First-principles data

PBEsol ΔSCF on r²SCAN+rVV10 geometries predicts that a surface Ir atom (bonded to 9 Ir, and to O of the adsorbate; 1.2 Å below the adsorbate-free surface's top heavy atom; one of 2 alike) beside intact adsorbed SO2 on p(2×2)-O/Ir(111) (0.25 ML, fcc hollow) (surface coverage 0.98 nm⁻²) (remark: a bond of the surface opens) has an Ir 4f7/2 binding energy (referenced to the Fermi level, calibrated to one measured line) of 60.63 eV and an Ir 4f7/2 CLS relative to the substrate component of -0.18 eV.